Compound & Symmetry & Case & Method & Remark & Result \\
\hline
diamond-cubic Ge & Fd-3m & neutral Ge interstitial, 32-atom cell & RPBE & doubtful: the moment doesn't fit the electron count, so bands are partly filled on this k-mesh & net spin magnetisation per cell 1.106 Bohr magnetons; largest single-site spin moment (m_max) 0.085 Bohr magnetons \\
InAlS3 & Cm & - & PBEsol & - & calculated bandgap 1.47 eV \\
MgZnO2 & P3m1 & - & PBEsol & - & average volume per atom 11.8 Å³/atom \\
TiMoS4 & Cm & atomically thin sheet, 2 layers & PBE+D3(BJ) & - & avg. NN distance rNN 2.401 angstrom; thickness t measured between outermost atomic centres 8.937 angstrom; average spacing between adjacent layers 5.846 angstrom \\
PdNiSn2 & Pmn21 & (100) face, 7.7 Å film & PBE & - & WF 4.36 eV \\
MgCdSe2 & R3m & - & HSE06@PBE & - & calculated minimum vertical band gap 2.136 eV \\
marcasite FeTe2 & Pnnm & (001) surface, 7.8 Å film & PBEsol & doubtful & electronic density of states near the Fermi level (within about 0.2 eV) 0.991 states/eV per atom \\
BaTaNb2O6 & Amm2 & - & LDA & - & electronic density of states near the Fermi level (within about 0.4 eV) 0.332 states/eV per atom \\